Simulation summary

C12H4F4I2N2 (space group P-1) by r2SCAN+rVV10 -> electron mass 2° off the a-axis 2.6 m0, effective mass of electrons (3° from the normal to the a–c plane) 8.5 m0
LaVF5 (lanthanum vanadium fluoride) (space group C2/c) by r2SCAN+U -> electron effective mass along the c axis 26 m0